Calculated properties

r2SCAN+rVV10 gives a free-standing ZrO2 slab (parent phase: polar orthorhombic Pca21, orientation: (010), cation layers: 6) (top and bottom surfaces each with 4 adsorbed H2O per 27 Å² cell, polar direction c) (remark: not checked against measurements) an E_rel w.r.t. monoclinic P21/c bulk and H2O(g) at 0 K of -234.9 meV per cation and a ΔE_bulk of the parent phase relative to the m-phase (P21/c) of 34.8 meV per cation.
r2SCAN on r2SCAN+rVV10 geometries predicts that a nonpolar o-phase (Pbcn) HfO2 (111) film with 5 layers of metal ions and vacuum on both sides (indexed with a = 4.9 Å, b = 5.7 Å, c = 5.2 Å, coverage of 4 H2O per 48 Å² on each surface) (remark: not checked against measurements) has an E_rel w.r.t. monoclinic P21/c bulk and H2O(g) at 0 K of -8.2 meV per cation and a ΔE_bulk of the parent phase relative to the m-phase (P21/c) of 92.7 meV per cation.
PBEsol on r2SCAN+rVV10 geometries predicts that an unsupported 5-cation-layer Hf0.5Zr0.5O2 (-111) slab cleaved from the monoclinic P21/c phase (Hf/Zr in alternate layers, double-sided adsorption, 4 H2O per side, cell area 44 Å²) (remark: not checked against measurements) has an E_rel w.r.t. monoclinic P21/c bulk and H2O(g) at 0 K of -140.9 meV per cation.